DFT-HSE06 run on Ca3SeC3 (No. 187), -2.25% [0001] uniaxial strain (remark: without LO-TO splitting) finished: maximum zone-center phonon frequency (no LO-TO splitting) = 1774 cm-1
vdW-DF3-opt2 run on Ta2S5 (No. 15) (remark: doubtful: it includes the strain energy of another functional's geometry) finished: E_f = -0.9 eV atom⁻¹
EAM (force field) run on AgZr6Al (P4/mmm) finished: K0 = 92 GPa
PET-OMat-S (machine-learned potential) run on CsAcSeTe (R3m), -1.6% uniaxial strain along [0001] finished: minimum optical phonon frequency ω_min at the Γ point (imaginary modes negative) = 46.31 cm-1
DFT-HSE06 run on VO2 (No. 58), with the lattice vectors of MnO2 finished: largest single-site spin moment (m_max) = 0.871 μ_B
DFT-PBEsol run on Be2Zn2STe3 (No. 25) (remark: without LO-TO splitting) finished: maximum zone-center phonon frequency (no LO-TO splitting) = 516 cm-1
rVV10 run on Cu5SbTe2 (No. 139), with the lattice vectors of Ni5SbTe2 finished: average DOS within approximately ±0.2 eV of the Fermi level = 0.338 states/eV per atom
HSE12 run on ZrGe (Cmcm) finished: computed band-gap energy = 0.0 eV [experiment: ZrGe (Pnma): band gap 0 eV (metallic, no gap)]
DFT-r2SCAN run on GaAl3AsP2Sb (No. 8) finished: E_f = -0.5 eV atom⁻¹
DFT-PBEsol run on Cd4SSe3 (Pmn21) finished: average volume per atom = 27 Å3/atom
optPBE-vdW run on Mg2LuAg (F-43m) finished: average DOS within approximately ±0.2 eV of the Fermi level = 0.633 states/eV per atom, mean carrier speed at the Fermi energy = 5.044 10⁵ m/s, Hill shear modulus = 20.89 GPa, Hill Young's modulus EH = 55.37 GPa, C11 = 63.85 GPa, C12 = 47.48 GPa
AM05 run on Ti3Pt3PbSi2 (No. 44) finished: computed band-gap energy = 0.9 eV
DFT-PBEsol run on AgSnGaF6 (No. 143) finished: low-frequency dielectric constant = 18
MACE-MPA-0 (machine-learned potential) run on orthorhombic MoB, under biaxial strain of +3.6% in the (100) plane, other dimensions fixed (remark: without LO-TO splitting) finished: maximum zone-center phonon frequency (no LO-TO splitting) = 535 cm-1
DFT-r2SCAN run on Sn5CdS6 (No. 12), with the lattice vectors of Pb5CdS6 finished: computed min. direct gap = 0.731 eV
DFT-r2SCAN run on KSrMgIn (No. 216) finished: average volume per atom = 36 Å3/atom